Computed values

| Compound | Symmetry | System | Theory | Remark | Result |
|---|---|---|---|---|---|
| orthorhombic Ca2MgAsBi | Cmc21 | - | PET-OMAD-S+D3(BJ) (machine-learned potential) | - | volume 26.3 A^3/atom |
| tetragonal Fr2AgAuCl6 | I4/mmm | point defect Ag_i[0], pure-element reservoirs, 30-atom supercell | HSE | doubtful: it includes the strain energy of another functional's geometry | ΔE_f 0.82 eV |
| orthorhombic ScAgPtO4 | Imma | point defect V_Ag[0], pure-element reservoirs, 28-atom supercell | MACE-MPA-0 (machine-learned potential) | - | ΔE_f 0.20 eV |
| cubic TaCo2In | Fm-3m | - | r²SCAN | - | enthalpy of formation -0.16 eV per atom |
| monoclinic Si7C | Pm | point defect As_Si (site 2 of 7), 1 out of 28 | r²SCAN | - | substitution energy 0.70 eV |
| tetragonal Hf4Ru5Zn | P4/mmm | point defect Ru_Zn[0], supercell size: 40 atoms | optPBE-vdW | - | mean density of states in a window of roughly ±0.4 eV centred on E_F 0.412 states/eV per atom |
| B11 TiCu | - | point defect Li_Cu, x_Li = 25% | r²SCAN | - | mean density of states in a window of roughly ±0.4 eV centred on E_F 0.593 states/eV per atom |
| monoclinic RbAuSeS2 | C2/c | - | PET-MAD-S 1.6+D3(BJ) (machine-learned potential) | - | K_0 18 GPa |
| trigonal ZrSn4S7Se3 | P3m1 | point defect P_Se (site 1 of 3), 1 out of 9 | SevenNet-0+D3(BJ) (machine-learned potential) | - | substitution energy 0.92 eV |
| orthorhombic Na4C4PN3 | Fmm2 | - | PET-OMat-S (machine-learned potential) | doubtful: the cell and its end members may not have kept one structure | formation energy referenced to the Pmmn phases of NaCN and NaCP 51.54 meV/atom |
| orthorhombic Y4AlSe2 | Cmcm | - | r2SCAN+SOC | doubtful: it includes the strain energy of another functional's geometry | enthalpy of formation -1.31 eV per atom |
| (100) orthorhombic SrAgZn2In surface | Imm2 | 8.7 Å thick | r²SCAN | - | WF 3.42 eV |